Simulation summary

With r²SCAN+rVV10, we obtain for RbEuPSe4 [P2_1/m] a largest on-site spin moment (sphere-integrated) of 6.84 μB.
Calculations on Ag<sub>2</sub>Au<sub>2</sub>Mg<sub>2</sub>ScZr [P-4m2] with DFT-r2SCAN yield an absolute value of the nuclear quadrupole coupling constant of zirconium of 3.67 MHz, a highest Zr NQR frequency of 1.10 MHz, a silver electric field gradient (V<sub>zz</sub>) of -1.72 ×10²¹ V/m² and an asymmetry parameter of the electric field gradient at Ag of 0.70.
Calculations on C<sub>14</sub>H<sub>18</sub>Cl<sub>4</sub>MoN<sub>2</sub> [C2/m] with DFT-HSE06 yield a computed lowest direct bandgap of 1.78 eV.
With DFT-r2SCAN, we obtain for AsBeGeP [Cc] a bulk modulus B of 84 GPa.